Computed values

compound; space group; theory; remark; incompressibility [GPa]
WAlN2; P63/mmc; PET-MAD-S 1.6 (machine-learned potential); -; 321
Zr2CaSrO6; #225; MACE-MPA-0 (machine-learned potential); -; 159
PtTiS4; #10; PBE+D3(BJ); -; 45
CrFePtNi; Pmm2; MACE-MPA-0 (machine-learned potential); -; 169
Al3PAs2; #156; PET-OMAD-S (machine-learned potential); -; 72
ReW3S6Se2; #156; GFN1-xTB (tight binding); doubtful: it relaxed to a cell whose proportions differ from the given one's by over 8%; 53
NaInO; #123; SevenNet-l3i5 (machine-learned potential); -; 37
Ga2ZnNa6; #166; PBE; -; 17
Ga3PAs2; I-4m2; LDA; -; 79
Ru2CoAg; Pmmm; MACE-MPA-0 (machine-learned potential); -; 177
cubic perovskite MoPbO3; #221; PET-OMat-S (machine-learned potential); -; 155
Zn4SeO7; #216; LDA; -; 146
HgZn2S3; #156; MACE-MPA-0 (machine-learned potential); -; 60
FeNiSb; #216; PET-OMat-S (machine-learned potential); not the ground state; 113
Mg3CdZn2Se6; P3m1; MACE-MPA-0 (machine-learned potential); -; 48
Ir4GeSi3; #6; MACE-MPA-0 (machine-learned potential); -; 191
TaCu5; P6322; PET-MAD-S 1.6 (machine-learned potential); -; 162
TaSiC2; #186; PBE; -; 199
Sn2La3N3O4; #71; MACE-MPA-0 (machine-learned potential); -; 150
Mn2PBr; #166; SevenNet-0 (machine-learned potential); not the ground state; 62
SnSi5Ge6; #5; PET-MAD-S 1.6 (machine-learned potential); -; 73
SnCuAg2; #25; SevenNet-l3i5 (machine-learned potential); -; 87
BiSr4Sb; #63; MACE-MPA-0 (machine-learned potential); -; 27
Ga2PSb; #115; MACE-MPA-0 (machine-learned potential); -; 60